Simulation summary

Within r2SCAN, a Zn atom (bonded to 4 O; to 5 O without the defect; 2.92 Å from the defect) at interstitial H (charge +1; as a hydroxyl; nearest metals Zn at 2.4 Å, Zn at 2.5 Å, Zn at 2.6 Å, In at 2.7 Å and Zn at 2.9 Å) in InGaZnO4 in the amorphous state (remark: not checked against measurements; a learned potential made the glass; includes a lasting rearrangement of the glass; without the cell's charged background, about 0.2 eV higher per unit of positive charge; with the core hole its sign may differ) is found to have an initial-state Zn 1s binding-energy shift (relative to its element's mean in the defect-free film) of 0.50 eV and an initial-state Zn 1s binding-energy shift (relative to the same atom without the defect) of 0.23 eV.